DFT results

* single Cu atom on freestanding 1H-WS2 monolayer with an S divacancy formed by removing the top and bottom S atoms of one column: HSE06+rVV10 on r2SCAN+rVV10 geometries (remark: not checked against measurements) Eb for penetration through the sheet, from the landing site 3.96 eV
* one Mo atom on free-standing monolayer 1H-WS2 with O in place of one S of the upper face: rev-vdW-DF2 on r2SCAN+rVV10 geometries (remark: not checked against measurements; from below, a trap on the path costs more to leave; assumes that the spin changes freely) permeation barrier through the sheet from the upper side, relative to the adsorption site where the atom lands 2.87 eV, Eb(bottom→top) through the sheet, referenced to the landing site 2.43 eV